Simulation summary

1. 4H-SiC, magnesium-on-silicon substitution (Mg_Si), lowest-energy configuration for each charge state: DD-r2SCAN (remark: not checked against measurements) lowest principal value of the elastic dipole (positive if it expands the crystal) (charge -1, Fermi level at the valence band top) 6.8 eV, middle principal value of the elastic dipole (positive if it expands the crystal) (charge -1, Fermi level at the valence band top) 12.5 eV, highest principal value of the elastic dipole (positive if it expands the crystal) (charge -1, Fermi level at the valence band top) 14.8 eV
2. monoclinic HfO2 [P21/c], Ba on Hf's site, in its lowest form at each charge: r2SCAN (remark: not checked against measurements) lowest principal value of the elastic dipole (positive if it expands the crystal) (charge -2, Fermi level at the valence band top) 16.2 eV, middle principal value of the elastic dipole (positive if it expands the crystal) (charge -2, Fermi level at the valence band top) 26.7 eV, highest principal value of the elastic dipole (positive if it expands the crystal) (charge -2, Fermi level at the valence band top) 37.7 eV
3. wurtzite AlN [P63mc], W on Al's site, in its lowest form at each charge: r2SCAN (remark: not checked against measurements) lowest principal value of the elastic dipole (positive if it expands the crystal) (charge +3, Fermi level at the valence band top) 1.6 eV, middle principal value of the elastic dipole (positive if it expands the crystal) (charge +3, Fermi level at the valence band top) 1.6 eV, highest principal value of the elastic dipole (positive if it expands the crystal) (charge +3, Fermi level at the valence band top) 23.5 eV
4. diamond cubic Si, vacancy–fluorine complex (v_Si–F_i), lowest-energy configuration for each charge state: DD-r2SCAN (remark: the spin is unsure) lowest principal value of the elastic dipole (positive if it expands the crystal) (charge -1, Fermi level at the valence band top) -4.7 eV, middle principal value of the elastic dipole (positive if it expands the crystal) (charge -1, Fermi level at the valence band top) -2.7 eV, highest principal value of the elastic dipole (positive if it expands the crystal) (charge -1, Fermi level at the valence band top) 5.6 eV
5. alpha-Al2O3 [R-3c], interstitial N, in its lowest form at each charge: HSE06 (remark: the same atoms are lower as another defect; a doubtful state; not checked against measurements) lowest principal value of the elastic dipole (positive if it expands the crystal) (charge -3, Fermi level at the valence band top) 8.4 eV, middle principal value of the elastic dipole (positive if it expands the crystal) (charge -3, Fermi level at the valence band top) 38.7 eV, highest principal value of the elastic dipole (positive if it expands the crystal) (charge -3, Fermi level at the valence band top) 42.9 eV
6. beta-Ga2O3 [C2/m], carbon–titanium complex (C_O–Ti_Ga), lowest-energy configuration for each charge state: HSE06 (remark: not checked against measurements) lowest principal value of the elastic dipole (positive if it expands the crystal) (charge -1, Fermi level at the valence band top) 9.0 eV, middle principal value of the elastic dipole (positive if it expands the crystal) (charge -1, Fermi level at the valence band top) 10.8 eV, highest principal value of the elastic dipole (positive if it expands the crystal) (charge -1, Fermi level at the valence band top) 12.3 eV
7. HfZrO4 [Pc], F on O's site, an ordered alloy, in its lowest form at each charge: HSE06 (remark: not checked against measurements) lowest principal value of the elastic dipole (positive if it expands the crystal) (charge +1, Fermi level at the valence band top) -2.9 eV, middle principal value of the elastic dipole (positive if it expands the crystal) (charge +1, Fermi level at the valence band top) 1.6 eV, highest principal value of the elastic dipole (positive if it expands the crystal) (charge +1, Fermi level at the valence band top) 3.6 eV
8. α-quartz SiO2, silver in an interstitial position (Ag_i), lowest-energy configuration for each charge state: HSE06 (remark: the supercell may bias an open shell's anisotropy; not checked against measurements) lowest principal value of the elastic dipole (positive if it expands the crystal) (charge +2, Fermi level at the valence band top) -0.5 eV, middle principal value of the elastic dipole (positive if it expands the crystal) (charge +2, Fermi level at the valence band top) -0.4 eV, highest principal value of the elastic dipole (positive if it expands the crystal) (charge +2, Fermi level at the valence band top) 5.2 eV
9. bcc W, boron in an interstitial position (B_i), at the global minimum of its migration energy profile: r2SCAN (remark: the same calculation in PBEsol missed its lab check) lowest principal value of the elastic dipole (positive if it expands the crystal) 12.4 eV, middle principal value of the elastic dipole (positive if it expands the crystal) 12.4 eV, highest principal value of the elastic dipole (positive if it expands the crystal) 32.2 eV